{"formula": "cubic zinc sulphide", "case": "Sr_Zn", "xc": "r2SCAN", "remark": "this charge state isn't settled", "nearest-neighbour Sr–S distance, charge state +1 [Å]": 2.71, "magnitude of the Sr displacement from its lattice site for defect charge +1 [Å]": 0.80}